Computed values

Crystal  Space group  Case  Functional  Result
EuO  -  (110) film, about 9 Å thick, with Ce for the outermost Eu  GGA-PBEsol  mean distance to the nearest neighbour 2.396 Å; height between the outermost atoms 6.977 Å; distance from a replaced site to the nearest atom of the rest of the film 2.404 Å
monoclinic Ge1 N4 Si2  P2₁/m, monoclinic  (010) surface plane, slab thickness = 4.4 Å  LDA  mean distance to the nearest neighbour 1.687 Å; distance between the film's outermost nuclei 3.622 Å; shortest distance between two atoms 1.604 Å
fluorite-type CoSi2  Fm-3m  (111) surface, 6.2 Å film  GGA-PBE  mean distance to the nearest neighbour 2.304 Å; distance between the film's outermost nuclei 4.478 Å; shortest distance between two atoms 2.295 Å
anhydrite (calcium sulphate)  Cmcm, orthorhombic  (100) surface plane, slab thickness = 10.5 Å  r²SCAN  mean distance to the nearest neighbour 1.623 Å; distance between the film's outermost nuclei 9.297 Å; shortest distance between two atoms 1.457 Å
trigonal C1 Ge2 Si2 Sn1  P3m1, trigonal  (112̄0) surface plane, slab thickness = 7.5 Å  LDA  mean distance to the nearest neighbour 2.150 Å; distance between the film's outermost nuclei 6.801 Å; shortest distance between two atoms 1.765 Å
hexagonal N2 Nb1 Zr1  P6̄m2, hexagonal  (112̄0) surface plane, slab thickness = 7.7 Å  GGA-PBE  mean distance to the nearest neighbour 2.130 Å; distance between the film's outermost nuclei 6.162 Å; shortest distance between two atoms 2.022 Å
hexagonal molybdenum phosphide  P6̄m2, hexagonal  (112̄0) surface plane, slab thickness = 9.7 Å  GGA-PBE  mean distance to the nearest neighbour 2.426 Å; distance between the film's outermost nuclei 8.386 Å; shortest distance between two atoms 2.375 Å
Te8S  C2  (100) surface, 3.7 Å film  GGA-PBEsol  mean distance to the nearest neighbour 2.674 Å; distance between the film's outermost nuclei 1.904 Å; shortest distance between two atoms 2.442 Å
wurtzite zinc telluride  -  (112̄0) surface plane, slab thickness = 12.8 Å  GGA-PBEsol  mean distance to the nearest neighbour 2.595 Å; distance between the film's outermost nuclei 11.09 Å; shortest distance between two atoms 2.561 Å
rhombohedral Cd1 S4 Te1 Zn4  R3m, rhombohedral  (010) surface plane, slab thickness = 4.0 Å  GGA-PBE  mean distance to the nearest neighbour 2.326 Å; distance between the film's outermost nuclei 2.939 Å; shortest distance between two atoms 2.265 Å
lautite (CuAsS)  -  (001) surface plane, slab thickness = 10.7 Å  GGA-PBEsol  mean distance to the nearest neighbour 2.214 Å; distance between the film's outermost nuclei 9.742 Å; shortest distance between two atoms 2.124 Å
ZrTiN2  R-3m  (10-10) surface, 5.4 Å film  GGA-PBE  mean distance to the nearest neighbour 1.996 Å; distance between the film's outermost nuclei 4.240 Å; shortest distance between two atoms 1.919 Å